{"compound": "LaScNiP2", "space_group": "P63mc", "system": "(10-10) surface, 6.9 Å film", "method": "HISS+SOC", "remark": "doubtful: this k-mesh is coarse for a metal", "electron work function [eV]": 3.25}
{"compound": "BaCaCu8P4", "space_group": "C2/m", "method": "PET-OMat-S (machine-learned potential)", "transverse elastic wave velocity in the polycrystal [km s⁻¹]": 2.196, "Debye temperature from elastic wave velocities [K]": 287.2}
{"compound": "RhCoAl2", "space_group": "Fm-3m", "method": "MS-B86bl", "DOS within ~0.4 eV of E_F [states/eV per atom]": 0.382}
{"compound": "ZrNbMo2Cr4C4", "space_group": "I4mm", "method": "r2SCAN", "K_0 [GPa]": 270}
{"compound": "FeRh4Sn2Zn", "space_group": "P4/mmm", "method": "MACE-MPA-0 (machine-learned potential)", "atomic volume [A^3/atom]": 15.4}
{"compound": "Mg4ZnIn5", "space_group": "P-1", "system": "(001) surface, 13.5 Å film", "method": "OFR2", "electron work function [eV]": 3.86}
{"compound": "InN4Sc2Y", "space_group": "Imma", "method": "r2SCAN", "lattice constant a [Å]": 6.551, "length of lattice vector b [Å]": 6.593, "c-axis lattice parameter [Å]": 9.317, "calculated density [g/cm3]": 5.771, "average nearest-neighbor distance [Å]": 2.294, "shortest interatomic distance d_min [Å]": 2.261}
{"compound": "F6GeTl2", "space_group": "Fm-3m", "method": "PBEsol", "effective mass of electrons [m0]": 0.57}
{"compound": "ordered MgAs0.75P1.25", "space_group": "P1", "method": "PBEsol", "ε_∞ (isotropic average)": 8.342, "orientationally averaged refractive index in the long-wavelength limit": 2.888}
{"compound": "purple plague (Al2Au)", "method": "PBEsol", "DOS within ~0.4 eV of E_F [states/eV per atom]": 0.298}
{"compound": "SSeW", "space_group": "Pnma", "system": "sheet, layer number N = 1", "method": "rVV10", "harmonic mean of the directional hole effective masses [m0]": 0.444}
{"compound": "RhSi3Y3", "space_group": "P-1", "system": "Pt substitutional on Rh, on 1 of 4 sublattice sites", "method": "optB88-vdW", "DOS within ~0.4 eV of E_F [states/eV per atom]": 0.601}
{"compound": "Be2MgS5Zn2", "space_group": "R3m", "method": "r2SCAN", "effective mass of electrons [m0]": 0.43}
{"compound": "PdNi3GeSi", "space_group": "P3m1", "system": "(11-20) surface, 7.9 Å film", "method": "HSEsol", "DOS within ~0.2 eV of E_F [states/eV per atom]": 0.409}
{"compound": "B2CrW (100)", "space_group": "I41md", "system": "6.0 Å thick", "method": "SevenNet-l3i5 (machine-learned potential)", "surface energy [J m-2]": 3.33}
{"compound": "BiNbSc", "space_group": "Fmmm", "method": "PBEsol", "atomic volume [A^3/atom]": 21.6}
{"compound": "Al5Co4V", "space_group": "P4/mmm", "method": "PBEsol", "ΔE_f [eV/atom]": -0.53}
{"compound": "Hf2TaNi", "space_group": "P4/mmm", "system": "(110) surface, 11.0 Å film", "method": "PBEsol", "DOS within ~0.2 eV of E_F [states/eV per atom]": 0.966}
{"compound": "Pt6ZnSb", "space_group": "P4/mmm", "system": "Ag substituting for Pt (next to 8 Pt, 2 Sb and 2 Zn), 1 in 24", "method": "r2SCAN", "lattice constant a [Å]": 3.979, "c-axis lattice parameter [Å]": 7.942, "average distance from the dopant site to its 12 nearest neighbors [Å]": 2.838, "per-atom volume change ΔV/V_0 [%]": 0.529}
{"compound": "AgAl6Ca", "space_group": "P4/mmm", "system": "neutral Al-on-Ca antisite defect, supercell size: 32 atoms, reference: pure elements", "method": "PBEsol", "energy of formation [eV]": 2.40}
{"compound": "TaIr3", "space_group": "R-3m", "system": "(0001) surface, 17.8 Å film", "method": "r2SCAN", "average nearest-neighbor distance [Å]": 2.689, "geometric slab thickness excluding atomic radii [Å]": 15.56, "shortest interatomic distance d_min [Å]": 2.623}
{"compound": "Nb2Ta2Ti", "space_group": "C2/m", "method": "PBEsol", "DOS within ~0.2 eV of E_F [states/eV per atom]": 1.519}
{"compound": "ordered FeGa0.25Al0.75", "space_group": "Pmmm", "system": "Os substitutional on Fe (next to 8 Al), on 1 of 16 sublattice sites", "method": "optB88-vdW", "DOS within ~0.4 eV of E_F [states/eV per atom]": 1.089, "spin polarization near the Fermi level [%]": -52.25, "total magnetic moment per cell [Bohr magnetons]": 10.04, "largest single-site spin moment (m_max) [Bohr magnetons]": 0.962}
{"compound": "Mn2Ta2O7", "space_group": "C2/m", "system": "(010) surface, 8.9 Å film", "method": "HSE06", "remark": "not the ground state", "electron affinity [eV]": 2.50}